First-principles data

- α-cristobalite SiO2(101) with 4.9 Cl per nm², etch step (*O)3SiCl + HF(g) + NH3(g) → (*O)2SiClF + *OH + NH3(g) (HF breaking the Si-O back bond, with NH3 as the proton's relay), 1.63 nm² cell: transition-state theory on r2SCAN+rVV10 (remark: this method missed its lab check on barriers; the products lie above the transition state) log10 of the elementary-step rate constant in s⁻¹ from the adsorbed state at T = 25 °C 0.7, log10 of the elementary-step rate constant in s⁻¹ from the adsorbed state at T = 250 °C 5.0, log10 of the elementary-step rate constant in s⁻¹ from the adsorbed state at T = 600 °C 7.4